Computed values

With DFT-r2SCAN, we obtain for Mo substituting for Sc at the Σ5 (310)[001] symmetric tilt grain boundary in L12 Al3Sc (1.89 solute atoms per nm²) a minimum Mo-Al internuclear distance of 2.70 angstrom and an additional expansion perpendicular to the boundary plane vs. the clean boundary of -0.11 angstrom.